DFT results

[DFT-LDA] H₆LiMnNa₂ (P3̄m1, No. 164): lowest optical phonon at the zone centre (negative if imaginary) = 128.8 cm⁻¹
[HSE] Au₃V (Pm3̄m, No. 221): lowest optical phonon at the zone centre (negative if imaginary) = 74.17 cm⁻¹
[GGA-PBEsol] Fr₂H₆Zr (P3̄m1, No. 164): lowest optical phonon at the zone centre (negative if imaginary) = -730.0 cm⁻¹
[MACE-MPA-0 (machine-learned potential)] CoPtPd6Si8 (Pm): lowest optical phonon at the zone centre (negative if imaginary) = 63.74 cm⁻¹